{"compound": "aqueous-phase ligand substitution step [Zn(H₂O)₆]²⁺ + C₆H₅N₃ ⇄ [Zn(C₆H₅N₃)(H₂O)₅]²⁺ + H₂O", "system": "ligand, in any protonation state: benzotriazole", "method": "ωB97M-V/SMD//B3LYP-D4 with 12 explicit outer waters", "remark": "this method missed its lab check; the method's mean absolute error on like measurements is 1.8 log units", "log10 of the binding constant at 25 °C": -0.1, "standard Gibbs energy of reaction at 25 °C [kJ/mol]": 0.8}
{"compound": "gaseous SrBr2", "system": "name: strontium dibromide", "method": "ωB97M-V without VV10//ωB97X-D3(BJ)", "dipole moment [D]": 2.28}
{"compound": "CNH adsorbate on Al₃Ta(110), Al-terminated", "method": "rev-vdW-DF2", "net Bader charge on the adsorbate [e]": -2.00, "work function change on adsorption (one adsorbate per 1.4 nm²) [eV]": -0.09, "highest harmonic wavenumber of the adsorbate [cm-1]": 3372}
{"compound": "hydrogenated amorphous silicon carbon nitride (SiCN:H) with 39 at.% H (model composition Si₃₆N₂₂C₂₈H₅₄)", "system": "one CH4 molecule, bottleneck of one cell, centre to nearest atom in the undisturbed glass: 2.11 Å, closest contact: H–H 1.95 Å, transition state", "method": "r2SCAN+rVV10", "remark": "the glass is a bond-switching model", "harmonic wavenumber of the guest with the glass held still (highest mode) [cm-1]": 3180, "harmonic wavenumber of the guest with the glass held still (2nd highest mode) [cm-1]": 3150, "harmonic wavenumber of the guest with the glass held still (3rd highest mode) [cm-1]": 3130, "harmonic wavenumber of the guest with the glass held still (4th highest mode) [cm-1]": 3020, "harmonic wavenumber of the guest with the glass held still (5th highest mode) [cm-1]": 1550, "harmonic wavenumber of the guest with the glass held still (6th highest mode) [cm-1]": 1530}
{"compound": "F-43m phase of GaAs with Sn-for-Ga substitution at 6.25% of the Ga positions (doping level 1.4×10²¹ cm⁻³)", "system": "non-SOC calculation, ordered array of neutral impurities, host at its undoped r2SCAN lattice constants", "method": "TASK on r2SCAN geometries", "remark": "the same calculation in HSE06 missed its lab check", "calculated change in the band gap (undoped host with as many electrons in jellium) [eV]": -0.020}
{"compound": "β-Si₃N₄", "system": "O_{N}–Oᵢ pair, q = 0, S = 1/2, 3-fold coordinated N site with a mean Si–N distance of 1.73 Å, approximate Cs symmetry", "method": "DD-PBE0 on HSE06 geometries", "net spin on all the N atoms [electrons]": 0.36, "net spin on all the O atoms [electrons]": 0.65, "net spin on all the Si atoms [electrons]": -0.01}
{"compound": "gaseous NbO(NH2)⁻", "system": "quartet, anion of: amidooxoniobium", "method": "r2SCAN-D4//ωB97X-D3(BJ)", "remark": "the doublet is spin-contaminated, so the true gap may differ much; a ground state's spin is unsure", "electronic energy of the doublet relative to the quartet [eV]": 0.15}
{"compound": "Si–H bond scission by NH₃(aq) in the Si(SiH₃)₃–H cluster model of Si", "system": "3 additional explicit water molecules, 1 M etchant, direct pathway without an adduct, not the lowest path found", "method": "ωB97M-V/C-PCM//B3LYP-D4", "remark": "this method missed its lab check", "Gibbs energy barrier at 25 °C (largest rise from the reactants or any minimum reached first) [kJ/mol]": 177.9}
{"compound": "bixbyite In₂O₃", "space_group": "#206", "system": "Mo_{In} center, most stable configuration of each charge state", "method": "DFT (r2SCAN)", "remark": "not checked against measurements", "lowest principal value of the elastic dipole (positive if it expands the crystal) (charge +3, Fermi level at the valence band top) [eV]": 0.8, "middle principal value of the elastic dipole (positive if it expands the crystal) (charge +3, Fermi level at the valence band top) [eV]": 0.8, "highest principal value of the elastic dipole (positive if it expands the crystal) (charge +3, Fermi level at the valence band top) [eV]": 2.7}
{"compound": "amorphous In-Ga-Zn-O (In:Ga:Zn = 1:1:4)", "system": "O vacancy (charge +1; the missing O was bonded to 2 Ga and 2 Zn; nearest metals Ga at 1.8 Å, Ga at 1.9 Å, Zn at 2.5 Å, Zn at 2.7 Å and Zn at 3.3 Å)", "method": "hybrid DFT (HSE06)", "remark": "not checked against measurements; a learned potential made the glass; it may ionize in a larger cell", "energy relative to the mean of the two neighbouring charge states (positive if this form is never stable) [eV]": 0.82}
{"compound": "cubic InAgLi₂", "space_group": "#216", "system": "r2SCAN lattice parameters and atomic positions", "method": "LAK", "mean Fermi velocity [×10⁵ m/s]": 11.7}
{"compound": "gaseous Sn(SH)", "system": "name: (sulfanyl)tin", "method": "ωB97M-V//ωB97X-D3(BJ)", "remark": "not checked against measurements", "vertical ionization energy [eV]": 7.05, "adiabatic ionization energy [eV]": 7.01, "vertical electron affinity [eV]": 0.96, "adiabatic electron affinity [eV]": 1.11, "anion vertical detachment energy [eV]": 1.18}
{"compound": "polar orthorhombic (Pca21) ZrO2 with Ca on 3.12% of the cation sites and Nb on 6.25% of the cation sites", "system": "stress-free, one quasi-random Zr29Nb2CaO64 cell, single domain, axis 1 the long one and 3 along the polarization as counted from fluorite", "method": "DFT-PBEsol", "remark": "not checked against measurements", "elastic constant C11 [GPa]": 350, "elastic constant C22 [GPa]": 364, "elastic constant C33 [GPa]": 353, "elastic constant C23 [GPa]": 122, "elastic constant C13 [GPa]": 107, "elastic constant C12 [GPa]": 139}
{"compound": "3C-SiC", "space_group": "F-43m", "system": "Ag on Si's site, neutral, 3 unpaired electrons, 1e20 defects/cm³", "method": "r2SCAN + T-matrix and Boltzmann transport", "remark": "this method missed its lab check; leaves out scattering by the defect's spin or reorientation", "mean phonon-defect scattering rate from the mass change alone (2 THz) [ns⁻¹]": 0.67, "mean phonon-defect scattering rate from the mass change alone (3 THz) [ns⁻¹]": 5.0, "mean phonon-defect scattering rate from the mass change alone (4 THz) [ns⁻¹]": 32, "mean phonon-defect scattering rate from the mass change alone (6 THz) [ns⁻¹]": 350, "mean phonon-defect scattering rate from the mass change alone (8 THz) [ns⁻¹]": 88, "mean phonon-defect scattering rate from the mass change alone (12 THz) [ns⁻¹]": 58}
{"compound": "reaction Ru(C2H5)Cp(CO)2* → Ru(C2H4)Cp(CO)2* + H* on Ru(10-15)", "method": "optB88-vdW//rev-vdW-DF2", "remark": "this method puts whole depositions too far uphill", "reaction energy (each species adsorbed separately) [eV]": -1.29}
{"compound": "amorphous Al₂O₃ with 7.2 OH per 100 Å² of surface", "system": "reaction AlMe3 → AlMe2* + Me* (AlMe3 = trimethylaluminium) at a full inhibitor layer of aniline (bound by aniline + OH* → C6H6N* + H2O; 4.5 per nm²), 1.11 nm² supercell, gas pressure 10 Pa", "method": "transition-state theory on rev-vdW-DF2//r2SCAN+rVV10", "remark": "not checked against measurements; from a constrained structure, not a true saddle; one patch of a glass that a learned potential made; the slab has a lower form; with estimated vibrations", "log10 of the rate constant of the reaction from the adsorbed state in s⁻¹ (250 °C)": -7.1}
{"compound": "intermediate in the aqueous cleavage of the Si-C bond of SiF3-CH(SiH3)2 (a cluster model of SiC or SiCO) by acid hydrolysis with H3O⁺", "system": "3 further explicit waters, etchant at 1 mol/L, associative path; at this point: adduct", "method": "B3LYP-D4/C-PCM", "Si-C distance (bond to the leaving group) [Å]": 1.866, "Si-O distance (new bond) [Å]": 1.699, "angle between the new bond and the bond to the leaving group [degrees]": 122}
{"compound": "SiH₃ adlayer on Si-terminated NbSi₂(10-12)", "system": "supercell area of 1.53 nm²", "method": "rev-vdW-DF2", "remark": "at best metastable in rev-vdW-DF2", "work function (9.8 per nm²) [eV]": 4.81, "mean Bader charge per adsorbate (9.8 per nm²) [e]": -0.14}
{"compound": "α-cristobalite SiO₂(101) slab with single (Q3) silanols at a coverage of 4.9 nm⁻²", "system": "surface O atom (bonded to H and Si, and to Hf of the adsorbate; 0.1 Å above the adsorbate-free surface's top heavy atom) beside the adsorbed product of the step O-H* + Hf(NEtMe)4 → O-Hf(NEtMe)3* + HNEtMe, areal coverage of 0.61 per square nanometer", "method": "PBEsol ΔSCF on r2SCAN+rVV10 geometries", "remark": "its lab check passed, but had no case like this; the product may have lower forms", "core-level O 1s binding energy (from the vacuum level of the adsorbate-free surface, calibrated to one measured line) [eV]": 538.81, "core-level O 1s binding-energy shift (relative to the substrate's own line) [eV]": 0.87}
{"compound": "monoclinic TiCl₄", "space_group": "#14", "method": "rev-vdW-DF2", "remark": "has imaginary modes", "highest phonon frequency, without LO-TO splitting [cm-1]": 497, "zero-point energy [eV/atom]": 0.034, "vibrational entropy at 298 K per mole of formula units [J/(mol K)]": 202.6}
{"compound": "amorphous In-Ga-Zn-O (In:Ga:Zn = 4:1:1)", "system": "O atom (neighbours In at 2.05 Å (which has 5 O), In at 2.07 Å (5 O), In at 2.14 Å (4 O); 2.44 Å from the defect) at an O vacancy (charge 0; the missing O was bonded to 4 In; nearest metals In at 1.6 Å, In at 2.0 Å, In at 2.2 Å, In at 2.6 Å and Ga at 3.7 Å)", "method": "r2SCAN with a full core hole", "remark": "such values missed their lab check; a learned potential made the glass; it may ionize in a larger cell", "shift of the onset of the O K-edge absorption (relative to the same atom without the defect) [eV]": -0.17, "shift of the centroid of the O K-edge absorption (relative to the same atom without the defect) [eV]": -0.19}
{"compound": "isolated neutral As–Cd atom pair", "system": "most stable electronic state found, E = 0 for the dissociated atoms", "method": "scalar-relativistic CCSD(T)", "remark": "not checked against measurements", "interaction energy (1.4 Å apart) [eV]": 29.65, "interaction energy (1.5 Å apart) [eV]": 19.41, "interaction energy (1.6 Å apart) [eV]": 12.71, "interaction energy (1.8 Å apart) [eV]": 5.343, "interaction energy (2 Å apart) [eV]": 2.158, "interaction energy (2.2 Å apart) [eV]": 0.860}
{"compound": "zircon-type HfSiO₄", "system": "Si_{Hf}–Hᵢ pair, charge +1, C1 symmetry, local vibrational mode: the highest of 3, mainly a stretch of O-H", "method": "RPBE at r2SCAN's lattice", "remark": "rough, as the stretch pulls hard on its neighbours", "harmonic wavenumber [cm-1]": 2900}
{"compound": "the gas-phase reaction MgCp(NEtMe) → MgCp + NEtMe", "method": "ωB97M-V//PBE0-D3(BJ)", "remark": "not checked against measurements", "bond dissociation enthalpy at 298 K [kJ/mol]": 295.3, "Gibbs energy of reaction at 298 K and 1 bar [kJ/mol]": 248, "Gibbs energy of reaction at 500 K and 1 bar [kJ/mol]": 214, "Gibbs energy of reaction at 700 K and 1 bar [kJ/mol]": 180}
{"compound": "cubic Ta", "space_group": "#229", "system": "freestanding (110) thin film (t = 1.17 nm), slab of 5 atomic layers, ordered O adlayer (6.5 atoms/nm²) on the top surface, 300 K, transport along [1-1-1]", "method": "PBEsol on rescaled r2SCAN geometries", "remark": "not checked against measurements", "ballistic conductance per width [G₀/nm]": 15.5, "ballistic conductance per cross-sectional area [×10¹⁵ S/m²]": 1.03, "ratio to the bulk's ballistic conductance per area": 0.574, "ratio to the bulk's conductivity (at the same constant relaxation time)": 0.319, "ratio to the clean film's ballistic conductance (along the same crystal direction)": 0.775}
{"compound": "cubic GaAs", "system": "v_{As}–Hᵢ pair, charge +1, spin 1/2, about Cs symmetry, nucleus: Ga with 4 As at 2.45 to 2.47 Å, 4.09 Å from the atom with the most spin, mean of 2 alike", "method": "hybrid DFT (HSE06)", "remark": "this charge is never the stable one; the isotropic part lacks core polarization", "principal ⁶⁹Ga hyperfine value (smallest in size) [MHz]": 87.5, "principal ⁶⁹Ga hyperfine value (middle in size) [MHz]": 89.1, "principal ⁶⁹Ga hyperfine value (largest in size) [MHz]": 102}
{"compound": "cubic Ge", "space_group": "#227", "system": "Co substituting for Ge at the 30° Shockley partial, Burgers vector 1/6⟨112⟩, line along ⟨110⟩, glide plane (111), core structure: glide set, with its core atoms paired along the line, one defect per 16.1 Å of line", "method": "HSE06 on r2SCAN geometries", "remark": "the same calculation in r2SCAN missed its lab check in Si; an electronic state is unsure", "binding energy to the dislocation (positive if they attract, Fermi level 0.11 eV above the valence band) [eV]": 0.81, "binding energy to the dislocation (positive if they attract, Fermi level 0.61 eV above the valence band) [eV]": 0.45}
{"compound": "bare RuAl(110)", "system": "Cl atom (bonded to Al and 2 Ru of the surface) of reacted TiCl4 (split into Cl3Ti (on Al and Ru) and Cl (on Al and Ru)), coverage 1.00 per nm²", "method": "r2SCAN ΔSCF on r2SCAN+rVV10 geometries", "remark": "not checked against measurements; other products may be lower", "core-level Cl 2p3/2 binding-energy shift (relative to Cl bonded to Ti in gaseous TiCl4, after adding the adsorbate-free surface's work function) [eV]": -2.44, "initial-state part of the Cl 2p3/2 shift (relative to Cl bonded to Ti in gaseous TiCl4, after adding the adsorbate-free surface's work function) [eV]": 0.27, "final-state (screening) part of the Cl 2p3/2 shift (relative to Cl bonded to Ti in gaseous TiCl4, after adding the adsorbate-free surface's work function) [eV]": -2.71}
{"compound": "SbHBr + Br⁻ channel of DEA to gaseous SbHBr₂", "method": "PBE0-D3(BJ)//ωB97X-D3(BJ)", "remark": "not checked against measurements", "thermochemical threshold energy at 0 K [eV]": -0.51}
{"compound": "H adatom on a bare Pt(111) slab", "system": "surface concentration 0.94E14 cm-2", "method": "RPBE", "remark": "the same calculation in r2SCAN+rVV10 missed its lab check", "adsorption energy (negative if bound) [eV]": -2.64, "adsorption energy (against half a free H2 molecule) [eV]": -0.35}
{"compound": "amorphous In-Ga-Zn-O (In:Ga:Zn = 3:1:1)", "system": "O atom (bonded to 2 In and 1 Ga; 3.55 Å from the defect) at interstitial H (charge -1; as H on metal; nearest metals In at 1.8 Å, In at 2.2 Å, Ga at 2.9 Å, In at 3.0 Å and Zn at 3.7 Å)", "method": "LAK on r2SCAN geometries", "remark": "such values missed their lab check; a learned potential made the glass; usually not the lowest form at this charge; includes a lasting rearrangement of the glass", "quadrupole coupling C_Q of ¹⁷O [MHz]": 4.20}
{"compound": "ZrCl₃(OH₂) + Cl⁻ channel of DEA to gaseous ZrCl₄(OH₂)", "method": "B2GP-PLYP-D3(BJ)//ωB97X-D3(BJ)", "remark": "not checked against measurements", "thermochemical threshold energy at 0 K [eV]": 1.30}